Simulation summary

1. hafnium(IV) carbide (HfC) [Fm-3m, No. 225], Zr diffusion via vacancies, substituting for Hf, as a complex with a vacant Hf site: RPBE on r²SCAN geometries (remark: the same calculation in r2SCAN missed its lab check; a lower path may be missing) E_a for diffusion at constant c_v 4.67 eV
2. GaN(0001) with NH2 on three of every four top Ga atoms and NH3 on the fourth, with adsorbed XeF2, 0.95 intact molecules per nm²: r²SCAN+rVV10 (remark: the slab has an unscreened polarization field; at best metastable, as a reacted form is lower in r2SCAN+rVV10) min. nonbonded d(Xe···H), Xe in adsorbate, H in surface 3.09 Å, largest Δd(Xe-F) on adsorption 0.022 Å